Simulation summary

Crystal, Symmetry, Theory, Result
rhombohedral N6 Zr5, R-3m, r²SCAN, D_calc 6.80 g/cc; E_hull (compound itself excluded from the hull) 216 meV per atom; crystal binding energy relative to isolated atoms 6.85 eV per atom; electronic density of states at the Fermi level N(EF) 0.28 per eV per atom
trigonal B1 Ru3, P-3m1, r²SCAN, D_calc 11.01 g/cc; E_hull (compound itself excluded from the hull) 67 meV per atom; crystal binding energy relative to isolated atoms 6.38 eV per atom; electronic density of states at the Fermi level N(EF) 0.60 per eV per atom
triclinic In17 Mo2 O36 Ru1 Sb1, P1, r²SCAN, D_calc 7.03 g/cc; E_hull (compound itself excluded from the hull) 46 meV per atom
AlTaMoO6, P21/c, r2SCAN+rVV10, D_calc 7.04 g/cc; E_hull (compound itself excluded from the hull) 61 meV per atom; crystal binding energy relative to isolated atoms 6.74 eV per atom